ytterbium zirconium antimonide YbZrSb [P4/nmm], spin-orbit: if heavy; the Boltzmann equation for a metal (on r2SCAN's electron-phonon coupling, with PBEsol's spin-orbit correction); ratio of the highest to the lowest resistivity by direction: 4.02